the gas-phase ion-pair formation e⁻ + CuCp(py) → Cu(py)⁺ + Cp⁻ + e⁻, py: pyridine / r2SCAN-D4//ωB97X-D3(BJ) (remark: not checked against measurements) / thermochemical threshold energy at 0 K 7.33 eV